Calculated properties

[DFT (r2SCAN)] HfZrAsP (space group P-6m2): cell volume per atom = 19.1 A^3/atom
[DFT (r2SCAN)] CdZnS2 (space group Cm): cell volume per atom = 22.3 A^3/atom